First-principles data

According to r2SCAN+rVV10, GeS2 in I213 has a compression modulus of 13 GPa. Experiment gives GeS2 (amorphous) a bulk modulus of 13.5 GPa.
At the DFT (PBEsol) level, Al₄Ba in I4/mmm shows a compression modulus of 55 GPa.
According to r2SCAN+rVV10, AlInP₂ in I4̄2d has a compression modulus of 81 GPa.
According to r2SCAN meta-GGA, MgPtSi in P6̄2m has a compression modulus of 143 GPa.
According to r2SCAN+rVV10, CsZr5N6 in P63/mmc has a compression modulus of 180 GPa.
According to DFT (PBEsol), GeNb₂ in Pnma has a compression modulus of 193 GPa.
At the r2SCAN+U level, chromium borate in R3̄c shows a compression modulus of 214 GPa.
At the r2SCAN meta-GGA level, Ti2Ta2AlC3 in R-3m shows a compression modulus of 226 GPa.
According to r2SCAN+rVV10, HfO₅SiSr in C2/c has a compression modulus of 126 GPa.
At the r2SCAN meta-GGA level, CuRu2O6 in P321 shows a compression modulus of 234 GPa.
At the r2SCAN meta-GGA level, C₂NNb₄ in I4/mmm shows a compression modulus of 274 GPa.
At the r2SCAN meta-GGA level, strontium aluminate in P2₁ shows a compression modulus of 87 GPa.
According to r2SCAN meta-GGA, N₁₂Ni₁₁YZr₃₆ in Pmm2 has a compression modulus of 157 GPa.
At the r2SCAN+rVV10 level, GeSi₇ in P2₁ shows a compression modulus of 93 GPa.
According to r2SCAN meta-GGA, NaO₃Pu in Pnma has a compression modulus of 94 GPa.
According to r2SCAN meta-GGA, CuMg₂Pd in Fm3̄m has a compression modulus of 90 GPa.
At the r2SCAN meta-GGA level, Al₅NiORh₃ in I4̄m2 shows a compression modulus of 195 GPa.
At the r2SCAN meta-GGA level, Ca₃P₈Sn₈Y in R3̄m shows a compression modulus of 47 GPa.
At the r2SCAN+rVV10 level, Tl3BiO3 in P-1 shows a compression modulus of 28 GPa.
According to r2SCAN meta-GGA, CdCs₂O₄Sn in I4̄ has a compression modulus of 46 GPa.
According to r2SCAN+U, double perovskite La₂LiMoO₆ has a compression modulus of 102 GPa.
According to DFT (PBEsol), H₄Nb₅S₂ in I4/mmm has a compression modulus of 168 GPa.
According to r2SCAN meta-GGA, LiPt₄Sn₇ in P4̄3m has a compression modulus of 101 GPa.
According to r2SCAN+rVV10, BaF₂HLaO in P4/nmm has a compression modulus of 75 GPa.
According to r2SCAN+rVV10, CsGaIn₄Pt₃ in P6/mmm has a compression modulus of 39 GPa.
According to r2SCAN+rVV10, CoNdSi in P4/nmm has a compression modulus of 74 GPa.
At the r2SCAN+rVV10 level, AgAsBr₅Ca₂Y in P3̄m1 shows a compression modulus of 22 GPa.
At the r2SCAN meta-GGA level, Mo₃Se₃Tl in P6₃/m shows a compression modulus of 41 GPa.
At the r2SCAN+rVV10 level, calcium cyanamide in R3̄m shows a compression modulus of 78 GPa.
At the r2SCAN meta-GGA level, Ba₄In₃O₁₂Tc in Im3̄m shows a compression modulus of 131 GPa.
At the r2SCAN meta-GGA level, LiTaWO6 in R3 shows a compression modulus of 101 GPa.
At the r2SCAN meta-GGA level, B₂C₂HfTa₂ in P6̄m2 shows a compression modulus of 301 GPa.